Computed values

With DFT-PBEsol, we obtain for MnPtNi2 (space group P4/mmm) an orbital magnetic moment of the most magnetic element of 0.083 Bohr magnetons, a VRH Poisson's ratio of 0.291, a longitudinal wave speed cL in a polycrystal of 5.281 km/s, a transverse sound velocity vt of the polycrystalline aggregate of 2.866 km/s and an elastic Debye temperature θD of 414.5 K.
Calculations on tetragonal MnFe2Ga (space group #123) with DFT-r2SCAN (remark: doubtful) yield an orbital magnetic moment of the most magnetic element of 0.007 Bohr magnetons.
Calculations on L10 iron platinum with WC yield an orbital magnetic moment of the most magnetic element of 0.080 Bohr magnetons.
With DFT-r2SCAN, we obtain for tetragonal Fe2CrCSn (space group #123) ((001) biaxial strain, ε = -2%) (remark: doubtful) an orbital magnetic moment of the most magnetic element of 0.007 Bohr magnetons, an elastic strain energy of 12.68 meV/atom and an average in-plane stress (tensile positive) of -8.988 GPa.
Calculations on hexagonal VPd3 (space group #194) ((0001) biaxial strain, ε = +0.75%) with DFT-r2SCAN (remark: doubtful) yield an orbital magnetic moment of the most magnetic element of 0.007 Bohr magnetons, an elastic strain energy of 1.867 meV/atom and an average in-plane stress (tensile positive) of 1.985 GPa.
Calculations on MnAgCuAl (space group F-43m) (+1% biaxial strain in the (001) plane) with DFT (LDA) yield an orbital magnetic moment of the most magnetic element of 0.010 Bohr magnetons.
Calculations on tetragonal TiMnRh2 (space group #123) with DFT-PBEsol (remark: not the ground state) yield an orbital magnetic moment of the most magnetic element of 0.022 Bohr magnetons.
With DFT-PBEsol, we obtain for trigonal Rb2LiMnH6 (space group #164) (remark: doubtful: the smearing may have much effect on the result) an orbital magnetic moment of the most magnetic element of 0.002 Bohr magnetons.
With optPBE-vdW, we obtain for tetragonal Mn2CoGe (space group #123) an orbital magnetic moment of the most magnetic element of 0.021 Bohr magnetons.
With DFT-PBEsol, we obtain for tetragonal Y2Co5As2 (space group #123) an orbital magnetic moment of the most magnetic element of 0.014 Bohr magnetons, a VRH Poisson's ratio of 0.292, a longitudinal wave speed cL in a polycrystal of 5.368 km/s, a transverse sound velocity vt of the polycrystalline aggregate of 2.909 km/s and an elastic Debye temperature θD of 396.0 K.
With DFT-PBEsol, we obtain for orthorhombic Pd2FeCo (space group #44) (in the unit cell of Mn2FeCo) an orbital magnetic moment of the most magnetic element of 0.035 Bohr magnetons.
With DFT (LDA), we obtain for tetragonal NbCoSe2 (space group #115) ((001) biaxial strain, ε = +3.6%) an orbital magnetic moment of the most magnetic element of 0.017 Bohr magnetons, an elastic strain energy of 23.64 meV/atom and an average in-plane stress (tensile positive) of 4.904 GPa.
With DFT-r2SCAN, we obtain for orthorhombic MnFe3PtNi (space group #25) (remark: doubtful) an orbital magnetic moment of the most magnetic element of 0.043 Bohr magnetons.
With DFT (LDA), we obtain for IrCo6Pt (space group P-6m2) an orbital magnetic moment of the most magnetic element of 0.079 Bohr magnetons, a VRH Poisson's ratio of 0.291, a longitudinal wave speed cL in a polycrystal of 5.577 km/s, a transverse sound velocity vt of the polycrystalline aggregate of 3.025 km/s and an elastic Debye temperature θD of 450.3 K.
Calculations on γ-manganese sulfide (space group #186) with DFT-PBEsol (remark: not the ground state) yield an orbital magnetic moment of the most magnetic element of 0.003 Bohr magnetons.
Calculations on cubic TaRuCoGa (space group #216) (biaxially strained by +2% in the (111) plane, cell otherwise fixed) with DFT (LDA) yield an orbital magnetic moment of the most magnetic element of 0.035 Bohr magnetons, an elastic strain energy of 17.89 meV/atom and an average in-plane stress (tensile positive) of 10.41 GPa.
With DFT (LDA), we obtain for cubic VCo (space group #221) (-1.5% strain applied along the [111] axis) an orbital magnetic moment of the most magnetic element of 0.030 Bohr magnetons, an elastic strain energy of 2.104 meV/atom and a uniaxial normal stress (compression negative) of -3.855 GPa.
With DFT-PBEsol, we obtain for MnFeRhGe (space group F-43m) (-0.8% biaxial strain in the (111) plane) an orbital magnetic moment of the most magnetic element of 0.027 Bohr magnetons, an elastic strain energy of 2.181 meV/atom and an average in-plane stress (tensile positive) of -3.476 GPa.
With DFT (LDA), we obtain for cubic CrRh3 (space group #221) ((001) biaxial strain, ε = +2%) an orbital magnetic moment of the most magnetic element of -0.009 Bohr magnetons, an elastic strain energy of 15.46 meV/atom and an average in-plane stress (tensile positive) of 9.200 GPa.
With DFT-PBEsol, we obtain for bcc iron (space group #229) (biaxially strained by +3% in the (110) plane, cell otherwise fixed) an orbital magnetic moment of the most magnetic element of 0.050 Bohr magnetons, an elastic strain energy of 26.65 meV/atom and an average in-plane stress (tensile positive) of 12.19 GPa.
Calculations on α′-CoFe ((110) biaxial strain, ε = +3%) with DFT (LDA) yield an orbital magnetic moment of the most magnetic element of 0.054 Bohr magnetons, an elastic strain energy of 23.76 meV/atom and an average in-plane stress (tensile positive) of 11.26 GPa.
With DFT-PBEsol, we obtain for tetragonal Ti2FeCo (space group #123) (in the unit cell of Ti2FeIr) an orbital magnetic moment of the most magnetic element of 0.034 Bohr magnetons.
With DFT-PBEsol, we obtain for Co2GaGe (space group Fm-3m) (+2.25% uniaxial strain along [111]) an orbital magnetic moment of the most magnetic element of 0.024 Bohr magnetons, an elastic strain energy of 2.559 meV/atom and a uniaxial normal stress (compression negative) of 2.985 GPa.
With DFT (LDA), we obtain for MnRuRhGe (space group F-43m) (-3% biaxial strain in the (001) plane, other dimensions held) an orbital magnetic moment of the most magnetic element of 0.042 Bohr magnetons, an elastic strain energy of 45.00 meV/atom and an average in-plane stress (tensile positive) of -19.52 GPa.
Calculations on tetragonal FeRh4ZnCd2 (space group #123) with rVV10 (remark: not the ground state) yield an orbital magnetic moment of the most magnetic element of 0.097 Bohr magnetons, a VRH Poisson's ratio of 0.365, a longitudinal wave speed cL in a polycrystal of 4.609 km/s, a transverse sound velocity vt of the polycrystalline aggregate of 2.126 km/s and an elastic Debye temperature θD of 285.7 K.
Calculations on MnIr3Al2 (space group P4/mmm) with DFT-PBEsol (remark: not the ground state; doubtful) yield an orbital magnetic moment of the most magnetic element of 0.058 Bohr magnetons.
With DFT (LDA), we obtain for tetragonal Co4Pt5Cu (space group #123) an orbital magnetic moment of the most magnetic element of 0.079 Bohr magnetons, a VRH Poisson's ratio of 0.301, a longitudinal wave speed cL in a polycrystal of 5.075 km/s, a transverse sound velocity vt of the polycrystalline aggregate of 2.710 km/s and an elastic Debye temperature θD of 386.6 K.
Calculations on tetragonal Fe2PtCoNi4 (space group #123) with DFT (LDA) yield an orbital magnetic moment of the most magnetic element of 0.080 Bohr magnetons, a VRH Poisson's ratio of 0.300, a longitudinal wave speed cL in a polycrystal of 5.964 km/s, a transverse sound velocity vt of the polycrystalline aggregate of 3.187 km/s and an elastic Debye temperature θD of 477.8 K.
With DFT-r2SCAN, we obtain for hexagonal IrNi5 (space group #189) ((0001) biaxial strain, ε = -0.75%) (remark: doubtful) an orbital magnetic moment of the most magnetic element of 0.090 Bohr magnetons, an elastic strain energy of 1.699 meV/atom and an average in-plane stress (tensile positive) of -3.697 GPa.
With DFT-PBEsol, we obtain for cubic Mn3Ge (space group #221) (+3% strain applied along the [001] axis) an orbital magnetic moment of the most magnetic element of 0.012 Bohr magnetons, an elastic strain energy of 2.555 meV/atom and a uniaxial normal stress (compression negative) of 2.824 GPa.
With DFT-r2SCAN, we obtain for tetragonal LaMnSiN (space group #129) (under uniaxial strain of -3.6% in the [001] direction, other dimensions fixed) (remark: doubtful) an orbital magnetic moment of the most magnetic element of 0.018 Bohr magnetons, an elastic strain energy of 17.20 meV/atom and a uniaxial normal stress (compression negative) of -10.15 GPa.
With DFT-r2SCAN, we obtain for tetragonal Y2FeAu (space group #123) ((001) biaxial strain, ε = +1.5%) (remark: doubtful) an orbital magnetic moment of the most magnetic element of 0.038 Bohr magnetons, an elastic strain energy of 4.518 meV/atom and an average in-plane stress (tensile positive) of 2.071 GPa.